At the mBEEF level, Ta3NbC5 in #8 (remark: doubtful: it includes the strain energy of another functional's geometry) shows a formation energy referenced to the I4/m phases of Ta4C5 and Nb4C5 of -0.157 meV/atom.
At the DFT-LDA level, Ta2Nb2C5 in #8 (remark: doubtful: it includes the strain energy of another functional's geometry) shows a formation energy referenced to the I4/m phases of Ta4C5 and Nb4C5 of 0.802 meV/atom.